r2SCAN+D3(BJ) run on ε-InSe, under uniaxial strain of +0.5% in the [11-20] direction finished: energy relative to the unstrained cell = 0.138 meV/atom, uniaxial stress, positive in tension = 0.295 GPa
DFT (r2SCAN) run on tetragonal Ag2CdSnSe4 (I-42m, no. 121), +1.5% (110) biaxial strain finished: energy relative to the unstrained cell = 2.844 meV/atom, mean in-plane stress, positive in tension = 1.087 GPa
PET-OMat-S (machine-learned potential) run on rhombohedral AuBiS2 (R-3m, no. 166), -1.5% (0001) biaxial strain finished: energy relative to the unstrained cell = 1.769 meV/atom, mean in-plane stress, positive in tension = -0.650 GPa
DFT (LDA) run on tetragonal LaPtSi (I41md, no. 109), -1.5% (001) biaxial strain (remark: doubtful) finished: energy relative to the unstrained cell = 4.863 meV/atom
DFT (r2SCAN) run on tetragonal ZnAl2Se4 (I-42m, no. 121), -2% (110) biaxial strain finished: energy relative to the unstrained cell = 6.829 meV/atom, mean in-plane stress, positive in tension = -2.348 GPa
optB88-vdW run on 1T-PtS2 (P-3m1), -3% biaxial strain in the (10-10) plane finished: energy relative to the unstrained cell = 12.62 meV/atom, mean in-plane stress, positive in tension = -3.667 GPa
GFN1-xTB (tight binding) run on orthorhombic SiC (Cmmm, no. 65), (001)-plane biaxial strain: +1.6%, cell clamped out of plane finished: energy relative to the unstrained cell = 6.729 meV/atom, mean in-plane stress, positive in tension = 4.258 GPa
r2SCAN+D3(BJ) run on rhombohedral GeSbSe3 (R-3, no. 148), under uniaxial strain of -0.5% in the [1-100] direction finished: energy relative to the unstrained cell = 0.126 meV/atom, uniaxial stress, positive in tension = -0.308 GPa
DFT-PBEsol run on thorianite (ThO2), under uniaxial strain of -2.25% in the [111] direction finished: energy relative to the unstrained cell = 5.102 meV/atom, uniaxial stress, positive in tension = -4.957 GPa
r2SCAN+SOC run on tetragonal PbSnSe2 (P4/mmm, no. 123), -1.6% (001) biaxial strain finished: energy relative to the unstrained cell = 6.958 meV/atom, mean in-plane stress, positive in tension = -2.544 GPa
PET-OMat-S (machine-learned potential) run on tetragonal CaFe2Si2 (I4/mmm, no. 139), under uniaxial strain of +2% in the [100] direction finished: energy relative to the unstrained cell = 2.772 meV/atom, uniaxial stress, positive in tension = 2.964 GPa
MACE-MPA-0 (machine-learned potential) run on tetragonal Mg3BN3 (P4/mmm, no. 123), +0.8% (001) biaxial strain finished: energy relative to the unstrained cell = 0.854 meV/atom, mean in-plane stress, positive in tension = 1.550 GPa